crystal; symmetry; case; method; electronic density of states near the Fermi level (within about 0.4 eV) [states/eV per atom]
V3S4; P63/m; Te substituting for S (4-fold site), 1 in 16; DFT-PBEsol; 0.584
β-W; -; -; DFT-r2SCAN; 0.357